First-principles data

At the PBEsol + Boltzmann transport with a constant mean free path level, YRu2P2 in I4/mmm (r2SCAN structure) (remark: the same calculation in r2SCAN missed its lab check) shows a 295 K Hall concentration (unsigned, from the mean Hall coefficient) of 1.55 ×10²² cm⁻³ and a Hall-effect mobility at 295 K per nm of carrier mean free path of 2.55 cm2/V·s.
According to r2SCAN+rVV10, the reaction Si-H + HBr → Si-Br + H2 of one molecule with one Si-H bond in hydrogenated amorphous silicon nitride (a-SiN:H, 20 at.% H, Si44N62H26 supercell) (at one 1.48 Å bond picked as typical, with the attacked Si bonded to 2 H and 2 N, and the leaving H to 1 Si, in the product) (remark: the glass is a bond-switching model) has a Bader effective charge of the Si being attacked of 2.87 e and a Bader effective charge of the Br atom originating from the molecule of -0.70 e.
At the B2GP-PLYP-D3(BJ)//ωB97X-D3(BJ) level, the gas-phase dissociative electron attachment e⁻ + ZnMe(SiMe3) → Zn(SiMe3)⁻ + CH3 (remark: not checked against measurements) shows a reaction threshold energy from thermochemistry at 0 K of 2.11 eV.
At the LAK on r2SCAN geometries level, an O atom (bonded to 1 In, 1 Ga and 2 Zn; 3.66 Å from the defect) at an O vacancy holding two H (charge 0; as two H on metals; the missing O was bonded to 1 In, 1 Ga and 2 Zn; nearest metals Ga at 1.9 Å, Zn at 2.1 Å, Zn at 2.1 Å, In at 2.4 Å and Zn at 3.3 Å) in amorphous In-Ga-Zn-O (In:Ga:Zn = 2:1:3) (remark: such values missed their lab check; a learned potential made the glass; the sign means little, as η is near 1) shows a ¹⁷O QCC (C_Q) of -2.08 MHz.
At the r2SCAN+rVV10 level, antipolar orthorhombic (Pbca) Hf0.5Zr0.5O2 doped with 12.5 cat.% Ga, charge-compensated by oxygen vacancies on 3.12% of the O sites (fully relaxed, single Hf14Zr14Ga4O62 SQS) (remark: not checked against measurements) shows a total energy relative to the ferroelectric orthorhombic phase (Pca21) of 15.2 meV per formula unit.
According to HISS, an N dangling bond (backed by three Ga) near the interface of SiO2 on the polar faces of GaN (1.1 Å into the GaN from interface 2, the N face, (000-1), of GaN against SiO2, Fermi level at the VBM of GaN, against H2 molecules) (remark: one site in one model; not checked against measurements) has a defect formation energy from the H-passivated site, charge state 0 of 2.74 eV and a defect formation energy from the H-passivated site, charge state -1 of 4.89 eV.
According to B2GP-PLYP-D3(BJ)//ωB97X-D3(BJ), the gas-phase ion-pair formation e⁻ + RhCp(PF3) → RhCp⁺ + PF3⁻ + e⁻ (remark: not checked against measurements; a ground state's spin is unsure) has a reaction threshold energy from thermochemistry at 0 K of 9.06 eV.
According to r2SCAN+rVV10, perovskite SrTiO3 with 1 Zr for Ti in 4 formula units ((001) film at -3% biaxial strain, space group P4, pseudocubic axes a ≤ b) (remark: not checked against measurements; for one orientation of the dopants; omits the quantum motion that keeps real SrTiO3 non-polar; includes local shifts around the defects) has a site-averaged Ti polar displacement δa of 0.000 Å, an avg. Ti polar shift ∥ b of 0.000 Å and a mean polar off-centring of titanium along the c axis of 0.122 Å.